Calculated properties

PBEsol+U predicts that Mn2AlTaO6 (space group Fm-3m) (on the lattice of Mg2AlTaO6) has a largest spin moment on one atom of 4.760 μB.